DFT results

Formula, System, Functional, Remark, Result
vapor-phase conversion of SiCl4 and Si2H6 into SiHCl3 and SiH3SiH2Cl by exchange of ligands, -, r2SCAN-D4//ωB97X-D3(BJ), not checked against measurements, enthalpy of reaction at 298 K 3.4 kJ mol⁻¹
Cu(111) (clean surface), "hexafluoroacetylacetone (enol) adsorbed, cell footprint 0.88 nm²", r2SCAN+rVV10, -, "shift in the slab cell's dipole moment caused by adsorption (positive end towards vacuum counted as positive) -0.03 e Å; ΔWF upon adsorption 0.10 eV; zero-point energy correction to the adsorption energy -0.07 eV; ΔS_ads^harm at 250 °C, 1 bar -196 J/(mol K)"
"the aqueous conversion of [MnF2(H2O)4] (octahedral, sextet) to [MnF2(H2O)2] (tetrahedral, sextet)", balanced by liquid water, ωB97M-V/SMD//B3LYP-D4 with no outer waters, not checked against measurements, standard Gibbs energy change at 25 °C 4.8 kJ mol⁻¹
a-InGaZnO (In:Ga:Zn = 1:1:4), "O atom (neighbours Zn at 1.87 Å (which has 4 O), Zn at 1.89 Å (4 O), Zn at 1.89 Å (5 O); 1.98 Å from the defect) at an O vacancy (charge +2; the missing O was bonded to 1 Ga and 3 Zn; nearest metals Zn at 1.8 Å, Zn at 2.3 Å, Zn at 2.3 Å, Ga at 2.3 Å and Ga at 3.2 Å), 1 eV line broadening, absolute energy scale set by the measured peak of ZnO", r2SCAN with a full core hole, not checked against measurements; a learned potential made the glass; includes a lasting rearrangement of the glass, O K-edge absorption cross section at the 1st of 3 peaks 0.96 Mb; O K-edge absorption cross section at the 2nd of 3 peaks 0.47 Mb; photoabsorption cross-section σ at the 3rd of 3 O K-edge peaks 0.36 Mb